Computed values

Crystal & System & Method & Remark & log10 of the rate coefficient in 1/s at 200 °C & log10 of the rate coefficient in 1/s at 300 °C & log10 of the rate coefficient in 1/s at 400 °C \\
\hline
outward diffusion of F at the stepped Mo(321) surface & the most weakly bound atom of an adsorbed layer of 10.8 F atoms/nm² (6 per cell), with the others left on the surface, from its most stable site up to 2.15 Å deep to that on the surface & BEEF-vdW + harmonic transition-state theory on rescaled rev-vdW-DF2 geometries and vibrations & not checked against measurements; a lower route may have been missed & 9.8 & 10.3 & 10.7 \\